Computed values

| crystal | method | remark | d-band centroid of outermost-layer Ta measured from the Fermi level [eV] |
|---|---|---|---|
| one layer of pseudomorphic Ta on Mo(110) | r²SCAN+rVV10 | the added element's arrangement is assumed | 1.08 |